{"compound": "single Cu adatom on 2 ML pseudomorphic Co/Cu(111)", "method": "PBEsol", "remark": "not checked against measurements; the added element's arrangement is assumed", "hopping diffusion barrier in the easiest direction [eV]": 0.089}
{"compound": "a single Cu adatom on Ru(0001) with Ag in a quarter of its top layer", "method": "r2SCAN+rVV10", "remark": "not checked against measurements; the slab's magnetism may be an artefact; the added element's arrangement is assumed", "hopping diffusion barrier in the easiest direction [eV]": 0.457}
{"compound": "lone Ru adatom on the Pb-alloyed Mo(110) surface, with Pb in 25% of top-layer sites", "method": "r2SCAN+rVV10", "remark": "not checked against measurements; the adatom is metastable, as it's lower once it enters or rearranges the surface; the added element's arrangement is assumed", "hopping diffusion barrier in the easiest direction [eV]": 1.313, "barrier for exchange with a surface atom [eV]": 0.548}
{"compound": "lone Ru adatom on the Ni-alloyed Ta(110) surface, with Ni in 25% of top-layer sites", "method": "r2SCAN+rVV10", "remark": "not checked against measurements; the slab's magnetism may be an artefact; the added element's arrangement is assumed", "hopping diffusion barrier in the easiest direction [eV]": 1.168, "barrier for exchange with a surface atom [eV]": 0.172}
{"compound": "lone Co adatom on H/Si(111) with every first-layer Si atom bearing one H", "method": "PBEsol", "remark": "the same calculation in r2SCAN+rVV10 missed its lab check on barriers; the adatom is metastable, as it's lower once it enters or rearranges the surface; it may sink or react before it hops; it lies within the top layers, so is no ordinary adatom", "hopping diffusion barrier in the easiest direction [eV]": 1.100}
{"compound": "W adatom on W(110), ε_biax = +1.5%", "method": "r2SCAN+rVV10", "remark": "not checked against measurements", "hopping diffusion barrier in the easiest direction [eV]": 0.988}
{"compound": "one Mo atom adsorbed on the Ir(111) slab with an applied equibiaxial tensile strain of 3%", "method": "RPBE", "remark": "not checked against measurements", "hopping diffusion barrier in the easiest direction [eV]": 0.605}
{"compound": "lone Pt adatom on Pt(111) capped with one pseudomorphic Ag monolayer", "method": "PBEsol", "remark": "not checked against measurements; the added element's arrangement is assumed", "hopping diffusion barrier in the easiest direction [eV]": 0.092}